{"formula": "sublimation In2(C12H27O4Si)2(Me)4(s) → In2(C12H27O4Si)2(Me)4(g) (C12H27O4Si has SMILES CC(C)(C)O[Si]([O-])(OC(C)(C)C)OC(C)(C)C)", "case": "molecular crystal, space group Pnn2, 2 formula units per primitive cell, hypothetical packing copied from the Al analogue", "xc": "PBE0-D4//rev-vdW-DF2", "remark": "the same calculation in rev-vdW-DF2 missed its lab check on differences between like compounds; the real compound may be bridged, and far less volatile", "ΔE_sub (static, no vibrations) [kJ/mol]": 135.0, "ΔH_subl at 298 K (est., static energy less 2RT) [kJ/mol]": 130.0, "D4 dispersion contribution to the static sublimation energy [kJ/mol]": 165.0}
{"formula": "*H₂O → *OH + *H on Ru(0001) predosed with fluorine to 11.8 atoms nm⁻²", "case": "slab area 1.02 × 10⁻¹⁴ cm² per cell", "xc": "rev-vdW-DF2", "remark": "this method missed its lab check on clean surfaces' barriers; the barrier may be too high, as the path starts above the reactants' lowest state", "reaction barrier measured from the adsorbed reactant [eV]": 2.32, "reverse activation barrier from the separately adsorbed products [eV]": 0.79, "ETS − E(gas-phase reactant) [eV]": 0.85, "transition-state destabilisation relative to the clean surface, both energies referenced to the gas (positive = less stable) [eV]": 0.66}
{"formula": "nitrogen dangling bond with three Ga neighbours plus an added F atom, near the interface of a HfO₂ on GaN(0001) stack", "case": "1.2 Å deep in GaN, interface 2, N-face (0001̄) GaN/HfO₂", "xc": "DFT (r2SCAN)", "remark": "one site in one model; a lower structure may be missing; the passivant doesn't stay bonded at the defect; the defect moves or rebonds away from this site; its depth differs with its charge; the same calculation in HSE06 missed its lab check", "thermodynamic charge transition level ε(-1/-2) referenced to the GaN valence band maximum [eV]": 0.74}
{"formula": "aqueous oxidation of the Si-H bond of Si(SiH3)(NH2)(OH)-H (a cluster model of silicon with nitrogen) by HO2⁻", "case": "extra explicit H2O: 3, etchant: 1 mol/L, reaction type: multistep oxidation", "xc": "ωB97M-V/C-PCM//B3LYP-D4", "remark": "this method missed its lab check; the change with temperature is unreliable; probably overstates the barrier, as another protonated group would leave first; B3LYP-D4 and ωB97M-V disagree, so the saddle may be misplaced; probably too high, as this functional overestimates saddles with a long O-O bond", "log10(k_Eyring/s⁻¹) per bond at 80 °C with 1 mol/L etchant": 4.0}
{"formula": "hafnium oxide", "case": "PKA on the O sublattice, 192-atom baddeleyite supercell (monoclinic, a < b < c, β = 99°) at 0 K, recoiling atom bonded to 3 Hf, launched along [0.28 -0.91 -1] 45° away from a bonded-neighbour direction, passing the O atom 2.5 Å ahead at 0.3 Å, one trajectory, recoil energy 39.1 eV", "xc": "RPBE on r²SCAN geometries", "remark": "not checked against measurements; the pseudopotentials are a few % off in the closest collision", "trajectory's peak potential energy above that of the defect-free crystal [eV]": 28.80}
{"formula": "B diffusion along the coincidence interface of Rh(111) with β-Si₃N₄(0001)", "case": "coincidence-site match of 25:3 surface cells, θ = 30°, Si₃N₄ strain 2%, 2%", "xc": "RPBE", "remark": "the same calculation in r2SCAN missed its lab check; an idealized interface", "energy penalty for substitutional occupancy by B relative to its most stable state there [eV]": 0.38, "interstitial B energy relative to the most stable B site there [eV]": 0.00}
{"formula": "monocation [Ce(SO₄)(OH)(H₂O)₇]⁺ in water solution", "case": "tricapped trigonal prismatic, singlet, ligand bound by 1 sulfuryl O; ligand, in any protonation state: sulfate", "xc": "B3LYP-D4/C-PCM with no outer waters", "distance from the most positive H to its bonded O atom [Å]": 0.970, "zero point energy EZP [kJ/mol]": 521.9, "CN(Ce)": 9}
{"formula": "gas-phase dissociative ionization e⁻ + MgCp(tBu) → Mg(tBu)⁺ + Cp + 2 e⁻", "xc": "B2GP-PLYP-D3(BJ)//ωB97X-D3(BJ)", "remark": "not checked against measurements", "thermochemical threshold Eth(0 K) [eV]": 9.73}
{"formula": "C-type scandium oxide", "case": "cobalt interstitial defect", "xc": "hybrid DFT (HSE06)", "remark": "a lower state may be missing; less sure for a partly filled d or f shell; a charge may not be stable; the host's gap may be too narrow; this method missed its lab check", "E(1-/2-) - E_VBM [eV]": 5.63, "E_CBM - E(1-/2-) [eV]": 0.09}
{"formula": "Zn on Ta's site in amorphous Ir45Ta55", "case": "mean over sites", "xc": "DFT (r2SCAN)", "remark": "a learned potential made the glass", "Bader charge on the Zn atom [e]": -0.04, "volume enclosed by the zero-flux surfaces around Zn [Å3]": 12.2, "Zn magnetic moment [μ_B]": 0, "NN distance around Zn [Å]": 2.58}
{"formula": "OH⁻-induced splitting of the Si–N bond of the water-solvated silicon nitride cluster Si(OH)₃-NH₂", "case": "2 extra explicit H2O, [etchant] = 1 M, associative pathway", "xc": "ωB97M-V/SMD//B3LYP-D4", "remark": "this method missed its lab check; ωB97M-V's Si-N barriers are far below those from measured etch rates", "Gibbs free energy barrier at 25 °C (largest rise from the reactants or any preceding minimum) [kJ/mol]": 44.3, "log10(k_Eyring/s⁻¹) per bond at 25 °C with 1 mol/L etchant": 5.0, "log_10 of the per-bond second-order Eyring rate constant (M⁻¹ s⁻¹) at 25 °C in the dilute limit": 6.0}
{"formula": "beta-silicon nitride", "case": "potassium on the silicon site, charge state -3, off-site K (interstitial–vacancy-like), free-carrier scattering neglected, defect concentration 1×10²⁰ cm⁻³", "xc": "PBEsol (partly with r²SCAN force constants) + T-matrix and Boltzmann transport", "remark": "the same calculation in r2SCAN missed its lab check on dopants that give free carriers; the defect's scattering is probably a little low; this method makes the pure crystal's conductivity far too high; rough, as a distortion around the defect is nearly unstable", "mean phonon relaxation rate due to defect scattering at 2 THz [ns⁻¹]": 2.3, "mean phonon relaxation rate due to defect scattering at 3 THz [ns⁻¹]": 92, "mean phonon relaxation rate due to defect scattering at 4 THz [ns⁻¹]": 28, "mean phonon relaxation rate due to defect scattering at 6 THz [ns⁻¹]": 190, "mean phonon relaxation rate due to defect scattering at 8 THz [ns⁻¹]": 250, "mean phonon relaxation rate due to defect scattering at 12 THz [ns⁻¹]": 210}
{"formula": "single platinum atom on the (110) face of niobium", "xc": "DFT (PBEsol)", "remark": "the same calculation in r2SCAN+rVV10 missed its lab check on barriers", "hopping diffusion barrier E_hop along the lowest-barrier direction [eV]": 0.575}
{"formula": "amorphous In-Zn mixed oxide with a molar In-to-Zn ratio of 1:2", "case": "Zn atom (bonded to 3 O and 1 H; to 4 O without the defect; 1.94 Å from the defect) at an O vacancy holding one H (charge -1; as H on metal; the missing O was bonded to 4 Zn; nearest metals Zn at 1.7 Å, Zn at 1.7 Å, Zn at 1.9 Å, Zn at 2.3 Å and Zn at 3.2 Å)", "xc": "LAK on r²SCAN geometries", "remark": "such values missed their lab check; a learned potential made the glass; it may ionize in a larger cell; metals trap two of the electrons, and in HSE06 such forms are almost never as stable as charge +1", "⁶⁷Zn quadrupolar coupling constant C_Q [MHz]": -20.0}
{"formula": "amorphous SiO₂ slab bearing 4.1 OH per square nanometer of surface", "case": "band of the antisymmetric C-H stretch of CH2 bonded to C and N (mixed with the antisymmetric C-H stretch of CH3 bonded to N; one mode per cell) at the reacting site after the step (O)2Hf(NEtMe)2* + H2O → (O)2Hf(NEtMe)(OH)* + HNEtMe (earlier: Hf(NEtMe)4 binds at O-H and loses NEtMe as HNEtMe, then the grafted group loses NEtMe as HNEtMe to another O-H), computational cell 1.5 nm² in area", "xc": "rev-vdW-DF2", "remark": "not checked against measurements; one small patch, and a learned potential made the glass; the product may have lower forms", "surface-normal component of the infrared intensity per cell [km/mol]": 1.5}
{"formula": "amorphous In-Ga mixed oxide with a molar In-to-Ga ratio of 3:1", "case": "O atom (bonded to 3 In and 1 Ga; 2.96 Å from the defect) at interstitial H (charge -1; as a hydroxyl; nearest metals Ga at 2.7 Å, Ga at 2.7 Å, In at 2.8 Å, In at 2.8 Å and Ga at 3.2 Å)", "xc": "LAK on r²SCAN geometries", "remark": "such values missed their lab check; a learned potential made the glass; metals trap two of the electrons, and in HSE06 such forms are almost never as stable as charge +1; includes a lasting rearrangement of the glass; the sign means little, as η is near 1", "¹⁷O QCC (C_Q) [MHz]": -1.85}